## α-quartz SiO$_{2}$, Mg$_\text{Si}$-C$_\text{O}$ complex, charge -1, spin 1/2, about C1 symmetry, nucleus: O with 2 Si at 1.61 to 1.63 Å, 2.88 Å from the atom with the most spin
r²SCAN on HSE06 geometries results
quadrupole coupling eQVzz/h of ¹⁷O: -4.04 MHz
net spin on the atom (in its Voronoi cell): 0.012 electrons

## adjacent Se vacancies on opposite sides of the layer in free-standing monolayer 1T-ZrSe$_{2}$
HSE06 results
remark: depends on the cell's size; the same atoms are lower as another defect; not checked against measurements
formation energy when neutral (from solid Se): 6.41 eV
formation energy when neutral (Zr-rich): 1.71 eV
formation energy when neutral (Se-rich): 6.41 eV

## beta-Ga2O3 (C2/m), Co on Ga's site, charge +1, spin 1/2, on the Ga site with 6 O at a mean 2.00 Å, about Cs symmetry, nucleus: Ga with 4 O at 1.82 to 1.90 Å, 3.3 Å from the atom with the most spin
PBEsol on HSE06 geometries results
remark: the isotropic part lacks core polarization
isotropic ⁶⁹Ga hyperfine coupling a: 7.58 MHz
axial ⁶⁹Ga hyperfine coupling b (A∥ = a + 2b): 1.76 MHz

## amorphous In-Ga oxide (In:Ga = 1:2), O atom (bonded to 1 In and 2 Ga at 1.82 to 2.18 Å), defect-free, quenched sample 1
LAK on r²SCAN geometries results
remark: such values missed their lab check; a learned potential made the glass
quadrupole coupling C_Q of ¹⁷O: 4.14 MHz

## otherwise uncovered (10$\bar{1}$0) surface of GaN, reaction AlCl3(g) + NH2* → NH(AlCl2)* + HCl(g) (exchange with a surface group; the two bonds swap partners) at a surface Ga atom, a neighbouring N bears H, 1.32 nm² cell
r²SCAN+rVV10 results
length of the new Al-N bond in the product: 1.90 Å

## gas-phase reaction SbH2(NiPr2) → SbH2(NHiPr) + propene
PBE0-D3(BJ) results
remark: not checked against measurements
activation enthalpy at 298 K (one step): 250.2 kJ/mol
activation entropy at 298 K and 1 bar (one step): -5 J/(mol K)

## a-SiCN:H with 21 at.% H (modeled as Si$_{46}$N$_{32}$C$_{26}$H$_{28}$), reaction Si-H + HF → Si-F + H2 of one molecule with one Si-H bond, at one 1.49 Å bond picked for a low transition state, with the attacked Si bonded to 1 H, 1 N and 2 C, and the leaving H to 1 Si
transition-state theory on r²SCAN+rVV10 results
remark: not checked against measurements; the glass is a bond-switching model; other bonds change too; this glass's gap and easiest reactions may be those of defects; may be several orders of magnitude too high; the highest of 2 saddles; a higher saddle may lie on the way; no tunnelling or back reaction
log10 of the rate constant in s⁻¹ (once the molecule is beside the bond, 25 °C): 1.6
log10 of the rate per bond in s⁻¹ (in equilibrium with the gas at 1 bar, 25 °C): 1.5

## bare W(110), tetrakis(dimethylamido)hafnium adsorbed on a full inhibitor layer of butanethiol (bound by BuSH → C4H9* + S* + ½ H2; 2.7 per nm²), less one molecule per cell,, 1.48 nm² cell
transition-state theory on rev-vdW-DF2//r²SCAN+rVV10 results
remark: not checked against measurements; the inhibitors move aside, over an unknown barrier; with estimated vibrations
log10 of the rate constant of molecular desorption in s⁻¹ (150 °C): 11.3

## Ti(OMe)4 adsorbed on bare α-Al2O3(0001), coverage 0.73 per nm², intact
rev-vdW-DF2//r²SCAN+rVV10 results
remark: not checked against measurements; counts from the monomer, though the vapour can be largely dimers
adsorption energy (negative if bound): -4.88 eV

## NH$_{3}$* + I* → NH$_{2}$* + HI* on Al-terminated Al$_{3}$Ti(110)
rev-vdW-DF2 results
remark: this method missed its lab check; a lower minimum lies just before the saddle
activation barrier from the separately adsorbed reactants: 1.45 eV

## stack of MoSe2, MoSe2 and WSe2 (bottom to top) in AbA BcB CbC stacking, sites lettered from the bottom, anions in capitals, strained to a common lattice
rev-vdW-DF2 results
remark: not checked against measurements
theoretical band gap: 1.02 eV

## GaAs (F-43m), Te on As's site at the coherent twin boundary on (111), a rotation twin, charge +1, relative to its site in the bulk on the polar fault's lower-energy side
PBEsol on rescaled r²SCAN geometries (VASP) results
remark: not checked against measurements; uncertain by about 0.005 eV from the potential step across the fault
site energy (1.2 Å from the fault's middle towards the cation face, in hexagonal stacking): -0.033 eV
site energy (2.1 Å from the fault's middle towards the anion face, in cubic stacking): -0.016 eV

## polar orthorhombic (Pca21) ZrO2 with Zn on 3.12% of the cation sites and compensating vacancies on 1.56% of the O sites, (111) film at -2% biaxial strain, one quasi-random Zr31ZnO63 cell, single domain, axis 1 the long one and 3 along the polarization as counted from fluorite
r2SCAN results
remark: not checked against measurements
elastic constant C44: 81 GPa
elastic constant C55: 82 GPa
elastic constant C66: 117 GPa

## monoclinic ZrO2 (P21/c), Si on Zr's site next to interstitial O, in its lowest form at each charge
HSE06 results
remark: not checked against measurements
change in formation energy at a hydrostatic volume change of -1.5% (charge 0): -8 meV
change in formation energy at a hydrostatic volume change of +1.5% (charge 0): 21 meV
change in formation energy at +2% biaxial strain in the (001) plane (charge 0): 22 meV
change in formation energy at -1% strain under uniaxial stress along [100] (charge 0): 7 meV
change in formation energy at +1% strain under uniaxial stress along [100] (charge 0): -6 meV

## Ca and Hf co-doped wurtzite Al$_{0.67}$Sc$_{0.33}$N (8.33% and 8.33% of cation sites, respectively), stress-free, one quasi-random Al24Sc16Hf4Ca4N48 cell, single domain
HSE06 results
remark: the same calculation in r2SCAN+rVV10 missed its lab check; uncertain, as one strain is very soft; functionals disagree widely
piezoelectric constant d33: 55.4 pm/V

## Cl-atom loss on electron ionization of gaseous ZrCl$_{2}$I (products: ZrClI⁺ + Cl + 2 e⁻)
r²SCAN-D4//ωB97X-D3(BJ) results
remark: not checked against measurements
thermochemical threshold energy at 0 K: 12.32 eV